DFT results

Within DFT (r2SCAN), SrCuSn3 (space group Cmcm) is found to have a quadrupole coupling size (Cu) of 10.1 MHz and a highest NQR line (Cu) of 5.06 MHz.